BiInO3 (space group Pnma), bismuth-site cadmium, 1/8 substitution by r2SCAN meta-GGA -> lattice constant a 5.971 Å, lattice constant b 8.111 Å, lattice constant c 5.607 Å, mean distance from the doped site to its 3 nearest neighbours 2.238 Å, change in volume per atom -1.162 %
FeCo2Pt, slab model of the (100) surface, roughly 7 angstroms thick by HSE06 hybrid DFT -> work function 4.4 eV
rhombohedral LaNiO3 by r2SCAN meta-GGA -> density of states within about 0.4 eV of the Fermi level 0.274 states/eV per atom
NiAs-type ScTe, scandium-site silver, 1/18 substitution by GGA-PBEsol -> lattice constant a 4.081 Å, lattice constant c 6.847 Å, mean distance from the doped site to its 6 nearest neighbours 2.917 Å, change in volume per atom 0.627 %